First-principles data

Mo(C6H6)2 adsorbed on Mo(110) precovered with 11.4 O per nm², 1.75 nm² cell | rev-vdW-DF2 (remark: this method missed its lab check on clean surfaces; includes a transfer of charge that depends on the cell, and is probably overstated; the layer has a lower arrangement that the search missed) | chemisorption or physisorption energy (negative if bound): -1.84 eV
aqueous complex-formation reaction Bi(HO2)2(H2O)4⁺ + HO2⁻ = Bi(HO2)2(H2O2)(OH)(H2O)⁰ + 2 H2O, ligand, in any protonation state: peroxide | r2SCAN-D4/SMD//B3LYP-D4 with 12 explicit outer waters (remark: the same calculation in ωB97M-V/SMD missed its lab check; the method's mean absolute error on like measurements is 1.9 log units) | lg K for complex formation at 25 °C: 5.9
binding of the C2H3O2⁻ anion to [Zn(H2O)6]²⁺ yielding [Zn(C2H3O2)(H2O)5]⁺ + H2O in water, ligand, in any protonation state: acetate | r2SCAN-D4/SMD//B3LYP-D4 with 12 explicit outer waters (remark: the same calculation in ωB97M-V/SMD missed its lab check; the method's mean absolute error on like measurements is 1.9 log units) | lg K for complex formation at 25 °C: 2.6
hydroxylated α-cristobalite SiO2(101) with 4.9 single silanols per nm², reaction O-H* + HfCp(NMe2)3 → O-Hf(NMe2)3* + CpH (first ligand exchange), lateral cell area of 1.63 nm² | transition-state theory on HSE06-D3(BJ)//r2SCAN+rVV10 (remark: r2SCAN+rVV10 missed its lab check on barriers; a higher saddle may lie on the way) | log k (base 10, s⁻¹) referenced to the adsorbed state, T = 100 °C: 2.1 | log k (base 10, s⁻¹) referenced to the adsorbed state, T = 200 °C: 4.4 | log k (base 10, s⁻¹) referenced to the adsorbed state, T = 300 °C: 5.9 | log k (base 10, s⁻¹) referenced to the adsorbed state, T = 400 °C: 7.0